DFT results

Within PBEsol+SOC, a thin film exposing the (001) face of Zn₃Fe₄ (about 10 Å thick ({100} on the underlying cubic axes), with Hg for the outermost Zn) is found to have an electronic DOS in a window of about ±0.2 eV centered on the Fermi energy of 0.895 states/eV per atom, a largest atomic spin magnetic moment of 2.350 μB and a largest single-atom μ_orb (magnitude) of 0.056 μB.
Within DFT (r2SCAN), CuAu₃Mg₄(112̄0) (R3̄m) (6.8 Å film) is found to have an electronic DOS in a window of about ±0.2 eV centered on the Fermi energy of 0.333 states/eV per atom.
Within DFT (r2SCAN), Pd₂LaMg₂(1 0 0) (I4/mmm) (10.3 Å film) (remark: doubtful) is found to have an electronic DOS in a window of about ±0.2 eV centered on the Fermi energy of 0.441 states/eV per atom.
Ir₅Mn(0 1 0) (Cmmm) (5.7 Å film) was studied in hybrid DFT (HSE06), where its electronic DOS in a window of about ±0.2 eV centered on the Fermi energy equals 0.659 states/eV per atom, its degree of spin polarisation around E_F equals 22.17 % and its largest atomic spin magnetic moment equals 3.760 μB.
NbHf₂Ge(1 1 0) (P4/mmm) (7.4 Å film) was studied in DFT (PBEsol), where its electronic DOS in a window of about ±0.2 eV centered on the Fermi energy equals 0.875 states/eV per atom.
Within DFT (r2SCAN), PdRuAs(1 1 0) (F4̄3m) (6.1 Å film) is found to have an electronic DOS in a window of about ±0.2 eV centered on the Fermi energy of 0.776 states/eV per atom.
Within r²SCAN+SOC, the (100) surface of Au2GeSb (Pmmn) (12.5 Å film) is found to have an electronic DOS in a window of about ±0.2 eV centered on the Fermi energy of 0.422 states/eV per atom.
Within DFT (r2SCAN), ZnMg₂Si(0 1 0) (Amm2) (7.8 Å film) is found to have an electronic DOS in a window of about ±0.2 eV centered on the Fermi energy of 0.419 states/eV per atom.
Zn₃Ni₂Hf₂ (C2/m) was studied in DFT (r2SCAN), where its electronic DOS in a window of about ±0.2 eV centered on the Fermi energy equals 0.503 states/eV per atom.
Au₂Yb(1 1 0) (I4/mmm) (7.8 Å film) was studied in DFT (r2SCAN) (remark: doubtful), where its electronic DOS in a window of about ±0.2 eV centered on the Fermi energy equals 4.134 states/eV per atom.
Within DFT (PBEsol), Ir₂CaB₂(0 1 0) (Fddd) (6.9 Å film) is found to have an electronic DOS in a window of about ±0.2 eV centered on the Fermi energy of 0.425 states/eV per atom.
Within r²SCAN+rVV10, LaNi2SbN (Cmcm) is found to have an electronic DOS in a window of about ±0.2 eV centered on the Fermi energy of 0.633 states/eV per atom.
Within r²SCAN+SOC, the (110) surface of Pd8Au2Te (C2/m) (3.9 Å film) is found to have an electronic DOS in a window of about ±0.2 eV centered on the Fermi energy of 1.020 states/eV per atom.
The (010) surface of Pt2B (Pnnm) (13.9 Å film) was studied in vdW-DF3-opt1 (remark: doubtful), where its electronic DOS in a window of about ±0.2 eV centered on the Fermi energy equals 0.295 states/eV per atom.
Ta₂PtS₄Se₂ (C2/m) was studied in DFT (LDA), where its electronic DOS in a window of about ±0.2 eV centered on the Fermi energy equals 0.170 states/eV per atom.
The (10-10) surface of Y3Pd2Sn3 (P-62m) (19.6 Å film) was studied in DFT (r2SCAN) (remark: doubtful), where its electronic DOS in a window of about ±0.2 eV centered on the Fermi energy equals 0.569 states/eV per atom.
Within DFT (r2SCAN), Y3Rh2Ag (P4/mmm) is found to have an electronic DOS in a window of about ±0.2 eV centered on the Fermi energy of 0.577 states/eV per atom.
The (110) surface of Pt4Pd5Zn (Pmmm) (4.5 Å film) was studied in hybrid DFT (HSE06), where its electronic DOS in a window of about ±0.2 eV centered on the Fermi energy equals 0.760 states/eV per atom.
Within WC, FePtO₂(112̄0) (R3̄m) (4.2 Å film) is found to have an electronic DOS in a window of about ±0.2 eV centered on the Fermi energy of 0.689 states/eV per atom, a degree of spin polarisation around E_F of 2.70 % and a largest atomic spin magnetic moment of 3.414 μB.
A thin film exposing the (001) face of AgMgBa (about 9 Å thick (on the ordered crystal's own axes)) was studied in hybrid DFT (HSE06), where its electronic DOS in a window of about ±0.2 eV centered on the Fermi energy equals 0.624 states/eV per atom.
CuCo₂Ti₃(1 1 0) (P4/mmm) (6.3 Å film) was studied in DFT (PBEsol), where its electronic DOS in a window of about ±0.2 eV centered on the Fermi energy equals 1.024 states/eV per atom and its largest atomic spin magnetic moment equals 0.000 μB.
Within optB88-vdW, Rh₂V₃Ta₃(101̄0) (R32) (4.0 Å film) is found to have an electronic DOS in a window of about ±0.2 eV centered on the Fermi energy of 1.108 states/eV per atom.
A thin film exposing the (100) face of Ta₂ZrHfSi₂ (about 8 Å thick, with Ti for the outermost Ta) was studied in hybrid DFT (HSE06), where its electronic DOS in a window of about ±0.2 eV centered on the Fermi energy equals 0.693 states/eV per atom.
Within r²SCAN+SOC, Mg₂BaGe₂(1 0 0) (I4/mmm) (9.2 Å film) (remark: doubtful) is found to have an electronic DOS in a window of about ±0.2 eV centered on the Fermi energy of 0.263 states/eV per atom.